Calculated properties

InAlP2 (P-4m2), Li interstitial defect / HSE06 + a hydrogenic model with r2SCAN's band mass (remark: a lower state may be missing; this method missed its lab check) / transition level above valence band (+1/0) 2.22 eV / transition level below conduction band (+1/0) 0.05 eV
m-hafnium oxide, vacancy–S complex (V(O)–S(O)), on the O site with 3 Hf neighbours at a mean 2.08 Å and the O site with 3 Hf neighbours at a mean 2.08 Å, net spin 1 μB at charge -1 and 0 μB at charge -2 / r²SCAN (remark: it has rearranged away from the named sites; one charge is never the lowest (negative U); this method missed its lab check) / transition level above valence band (-1/-2) 4.53 eV / transition level below conduction band (-1/-2) 0.06 eV
HfZrO4 (Pc), La on Zr's site next to N on O's site, an ordered alloy, in its lowest form at each charge / r²SCAN (remark: its two charges lie on unlike sites or axes; not checked against measurements) / transition level above valence band (+1/0) 1.11 eV / pressure coefficient of the transition level's height above the valence band (+1/0) -29 meV/GPa / pressure coefficient of the transition level's depth below the conduction band (+1/0) 42 meV/GPa
Mg3CdTe4 (P-43m), Nb substitutional on Mg, an ordered alloy / G₀W₀@r2SCAN + r2SCAN+rVV10 relaxation energies (remark: spin-orbit coupling matters here, and is left out; less sure for a partly filled d or f shell; a charge may not be stable; an unsure finite-size correction; the host's gap may be too narrow; not converged with the cell's size; not checked against measurements) / transition level above valence band (+3/+2) 0.38 eV
sapphire (alumina), Be substitutional on Al, net spin 1 μB at charge 0 and 0 μB at charge -1 / HISS (remark: this method missed its lab check) / transition level above valence band (0/-1) 1.71 eV / transition level below conduction band (0/-1) 7.74 eV
monoclinic zirconia (P21/c), native Zr interstitial, net spin 1 μB at charge +3 and 0 μB at charge +2 / DD-r2SCAN / transition level above valence band (+3/+2) 4.16 eV / transition level below conduction band (+3/+2) 1.85 eV
cubic diamond (carbon), H–Be complex (H(i)–Be(C)), net spin 1 μB at charge 0 and 0 μB at charge -1 / HISS (remark: this method missed its lab check) / transition level above valence band (0/-1) 1.04 eV / transition level below conduction band (0/-1) 4.98 eV
4H-silicon carbide, Ge–B complex (Ge(Si)–B(C)), in its lowest form at each charge / HSE (remark: not checked against measurements) / transition level above valence band (0/-1) 0.70 eV / pressure coefficient of the transition level's height above the valence band (0/-1) 3 meV/GPa / pressure coefficient of the transition level's depth below the conduction band (0/-1) -1 meV/GPa